Simulation summary

Calculations on orthorhombic Au3 Mn2 [Fmmm] with r2SCAN yield a density of states within about 0.4 eV of the Fermi level of 0.372 states/eV per atom and a largest spin moment on one atom of 4.113 μB.
With HSE06, we obtain for the tetragonal Al3 Zr5 (101) surface [I4/mcm] (4.8 Å thick film) (remark: doubtful: it includes the strain energy of another functional's geometry) a surface energy of 1.72 J/m2.
With HSE06, we obtain for a sodium atom occupying an aluminum lattice site (NaAl) in cubic Al1 Nb1 O6 Sr2 [Fm-3m] (1 out of 4) a substitution energy of 9.70 eV.
Calculations on a neutral vanadium vacancy (Vac_V) (site 2 of 4) in monoclinic Hf3 Nb1 V8 [Cm] (vs. pure elements, 36 atoms/cell) with r2SCAN+rVV10+SOC (remark: doubtful: it includes the strain energy of another functional's geometry) yield a formation energy of 2.08 eV.